## strontium bismuth indium oxide Sr₂BiInO₆ (Pn3̄, No. 201)
r²SCAN results
mean Bader charge (Sr): 1.65 e
mean Bader charge (Bi): 2.61 e
mean Bader charge (In): 2.00 e
mean Bader charge (O): -1.32 e